At the MACE-MPA-0 (machine-learned potential) level, LaScO3 in R3c (remark: doubtful: the cell and its end members may not have kept one structure) shows an energy relative to the composition-weighted average of La2O3 and Sc2O3 in their R-3c forms of -51.61 meV atom⁻¹.